Within LDA, ordered W$_{0.75}$Mo$_{0.25}$Se$_{2}$ (P-6m2) is found to have a theoretical electronic band gap of 0.9 eV.
PtSn$_{2}$S$_{5}$Se (P3m1) (-0.5% uniaxial strain parallel to [0001]) was studied in PBE+D3(BJ), where its cell parameter a equals 3.662 Å, its unit-cell edge length c equals 16.34 Å, its crystal density equals 5.878 g/cm3, its mean nearest-neighbour (NN) spacing equals 2.536 Å, its shortest Sn–X distance (X in the first shell) equals 2.577 Å and its maximum distance from Sn to its first-shell neighbors equals 2.675 Å.
Within PET-OMat-S (machine-learned potential), Al$_{3}$Zr$_{3}$C$_{5}$ (P6$_{3}$/mmc) (-3.6% equibiaxial strain in (11-20), other strain components zero) is found to have an energy difference ΔE with respect to the unstrained lattice of 50.17 meV/atom and an average in-plane stress (tensile positive) of -19.65 GPa.
Hf$_{2}$BiNaO$_{6}$ (R3) (4 GPa) was studied in LDA, where its volume per atom equals 12 A^3/atom.
AgInS (Cmme) was studied in LDA, where its crystal density equals 5.124 g/cm3, its mean nearest-neighbour (NN) spacing equals 2.435 Å, its cell parameter a equals 5.742 Å, its length of lattice vector b equals 9.915 Å, its unit-cell edge length c equals 5.800 Å and its mean distance between the silver site and the 2 closest atoms equals 2.294 Å.
TiSi$_{2}$O$_{6}$ (C2) was studied in PBE (remark: without LO-TO splitting), where its highest-frequency Γ mode without LO–TO splitting equals 1094 cm-1.
TaNb7C8 (P2/m) was studied in PBEsol, where its volume per atom equals 11 A^3/atom.
SrKCO$_{3}$F (P-6m2) (+0.75% uniaxial strain parallel to [0001]) was studied in PBEsol, where its average lateral strain equals -0.111 %.